Computed values

* Li2O [Fm-3m]: LAK Poisson's ratio (polycrystalline average) 0.164